1. HF in the presence of trifluoroacetic acid (TFA) at 270 °C and 15000 Pa: B3LYP-D3(BJ) (remark: the pressure is the additive's, beside 1,000 Pa of HF) helper-assisted transition-state energy on nitride -0.45 eV, TS energy of the additive-assisted pathway on oxide 0.26 eV